Calculated properties

Crystal	Case	Theory	Remark	Result
reaction Ir(CH2CHCHCH2)(Cp)* + O* → Ir(CH2CHCHCH2)* + cyclo[CH(O)CHCHCHCH]* on Ir(211) precovered with 7.7 O per nm²	1.82 nm² surface supercell	harmonic transition-state theory on optB88-vdW//rev-vdW-DF2	the same calculation in rev-vdW-DF2 missed its lab check on clean surfaces' barriers; the path's real top is probably higher; only an estimate, as no saddle converged; may be too fast, as any rise to the separated fragments isn't counted	log₁₀(k1/s⁻¹), forward step, per site with θ = 1 for each adsorbed reactant, T = 200 °C -15.9; log₁₀(k1/s⁻¹), forward step, per site with θ = 1 for each adsorbed reactant, T = 300 °C -10.7; log₁₀(k1/s⁻¹), forward step, per site with θ = 1 for each adsorbed reactant, T = 400 °C -7.0
reaction Rh(CH2CHCHCH2)(Cp)* → Rh(CH2CHCHCH2)* + (Cp)* on Rh(211) precovered with 7.9 O per nm²	1.78 nm² surface supercell	harmonic transition-state theory on rev-vdW-DF2	this method missed its lab check on clean surfaces' barriers; the layer rearranges into a higher form than its reference, and a lower one may exist; the saddle is mainly another motion than the bond's breaking; may be too fast, as any rise to the separated fragments isn't counted	log10 kf(200 °C) in s⁻¹ 7.9; log10 kf(300 °C) in s⁻¹ 8.8; log10 kf(400 °C) in s⁻¹ 9.4; log10 of the reactive sticking coefficient at 300 °C, neglecting site blocking by the layer 0.0
reaction Ru(hfac)2(CO)2* → Ru(hfac)2(CO)* + CO* on Ru(0001) precovered with 15.7 Zn per nm²	1.59 nm² cell, hfac: hexafluoroacetylacetonate	harmonic transition-state theory on RPBE//rev-vdW-DF2	may be too fast, as any rise to the separated fragments isn't counted; the reactant is unbound in this method, so this means little	log10 kf(200 °C) in s⁻¹ -17.0; log10 kf(300 °C) in s⁻¹ -11.7; log10 kf(400 °C) in s⁻¹ -8.1
the reaction HCOOH* → HCOO* + H* on Mo(110) precovered with 7.1 CO per nm²	1.12 nm² cell	harmonic transition-state theory on rev-vdW-DF2	this method missed its lab check on clean surfaces' barriers; the layer rearranges into a higher form than its reference, and a lower one may exist	log10 kf(200 °C) in s⁻¹ 8.1; log10 kf(300 °C) in s⁻¹ 9.0; log10 kf(400 °C) in s⁻¹ 9.6; log10 of the reverse rate coefficient in s⁻¹ per surface site at 300 °C, for unit coverages of the reacting species 1.0